Simulation summary

## Ta2AlC MAX phase [P63/mmc]
HSE06 results
min. optical phonon freq. at Γ (imag. as negative): 65.75 cm^-1

## MgMo$_4$GeC$_2$ [P$\bar{6}$m2]
PET-MAD-S 1.6 (machine-learned potential) results
min. optical phonon freq. at Γ (imag. as negative): 69.78 cm^-1

## Li2TiSe3 [Imm2]
r2SCAN results
min. optical phonon freq. at Γ (imag. as negative): 60.43 cm^-1
one-third of the trace of the high-frequency dielectric tensor: 5.087
static refractive index n(0) averaged over directions: 2.256

## ordered In$_{0.25}$Ga$_{0.5}$Al$_{0.25}$As [P$\bar{4}$2m]
LDA results
min. optical phonon freq. at Γ (imag. as negative): 60.11 cm^-1

## Cu$_2$YbSi$_2$ [I4/mmm]
PBEsol results
min. optical phonon freq. at Γ (imag. as negative): 107.6 cm^-1

## RuPt4 [I4/m]
HSE06 results
min. optical phonon freq. at Γ (imag. as negative): 116.7 cm^-1

## ordered Ba$_{0.75}$Sr$_{0.25}$ [Cmmm]
HSE06 results
min. optical phonon freq. at Γ (imag. as negative): 16.88 cm^-1

## ordered Ga$_{0.75}$Al$_{0.25}$P$_{0.75}$Sb$_{0.25}$ [Cm]
r2SCAN results
min. optical phonon freq. at Γ (imag. as negative): 62.18 cm^-1